Computed values

C6H7NO3S (No. 14) by r2SCAN+rVV10 => average partial charge on carbon by Bader partitioning 0.01 e, average partial charge on hydrogen by Bader partitioning 0.28 e, average partial charge on oxygen by Bader partitioning -1.41 e, average partial charge on nitrogen by Bader partitioning -1.20 e, average partial charge on sulfur by Bader partitioning 3.40 e